When Nb2O5 (α, P2/m) is measured, the formation enthalpy is -1899.5 kJ/mol (298 K). Calculations on Nb2O5 (Pmmn) with MACE-MPA-0+D3(BJ) (machine-learned potential) yield a formation energy of -2.70 eV/atom.

With LAK, we obtain for Li₃SbSe₃ (R3̄) (remark: doubtful: it includes the strain energy of another functional's geometry) a formation energy of -0.89 eV/atom.

With PET-OMat-S (machine-learned potential), we obtain for InGaAlAs3 (P3m1) a formation energy of -0.32 eV/atom.

With PBEsol, we obtain for a free-standing 2D crystal of HgGeBr₅Cl a formation energy of -0.64 eV/atom.

With PBE+D3(BJ), we obtain for a free-standing 2D crystal of MoSeTe (Cm) (1L nanosheet) a formation energy of -0.33 eV/atom.

With PBEsol+D3(BJ), we obtain for SnGe₂SiO₈ (Cmm2) (remark: doubtful: it includes the strain energy of another functional's geometry) a formation energy of -2.02 eV/atom.

Calculations on rock salt ScBi with PBE (remark: doubtful: it includes the strain energy of another functional's geometry) yield a formation energy of -0.67 eV/atom.

Calculations on KNaSb₂O₆ (R3) with RPBE yield a formation energy of -1.44 eV/atom.

Calculations on La2InScO6 (R3) with SevenNet-0 (machine-learned potential) yield a formation energy of -3.05 eV/atom.

With LDA, we obtain for TaW2MoS8 (P1) (remark: doubtful: it includes the strain energy of another functional's geometry) a formation energy of -1.11 eV/atom.

Calculations on YRe₂SiC (Cmcm) with r2SCAN yield a formation energy of -0.56 eV/atom.

Calculations on NbMoAs₂ (Imm2) with PET-OMat-S (machine-learned potential) yield a formation energy of -0.42 eV/atom.